Simulation summary

- B2CoV (Pnma): r2SCAN ħω_p (intraband, unscreened) 2.19 eV, lowest of the three principal unscreened plasma energies 1.76 eV, lowest-energy plasmon 23.90 eV, negative of the ratio of the real to the imaginary part of the permittivity at 633 nm 0.03, absorptance averaged over the solar spectrum in the opaque limit 41 %, luminous transmittance of a 10 nm thick film 23 %
- Zr3Be2B4 (C2/m): r2SCAN ħω_p (intraband, unscreened) 4.93 eV, lowest of the three principal unscreened plasma energies 4.66 eV, lowest-energy plasmon 19.69 eV, absorptance averaged over the solar spectrum in the opaque limit 48 %, luminous transmittance of a 10 nm thick film 38 %, width of the hyperbolic frequency range 0.00 eV
- C3OS4Y8 (R-3m): r2SCAN ħω_p (intraband, unscreened) 3.79 eV, lowest of the three principal unscreened plasma energies 3.66 eV, lowest-energy plasmon 1.32 eV, optical transparency window width ΔE above the plasmon 0.26 eV, absorptance averaged over the solar spectrum in the opaque limit 63 %, luminous transmittance of a 10 nm thick film 55 %
- Al4Rh5Ti (P4/mmm): r2SCAN ħω_p (intraband, unscreened) 4.15 eV, lowest of the three principal unscreened plasma energies 4.02 eV, lowest-energy plasmon 19.59 eV, absorptance averaged over the solar spectrum in the opaque limit 45 %, luminous transmittance of a 10 nm thick film 28 %, width of the hyperbolic frequency range 0.00 eV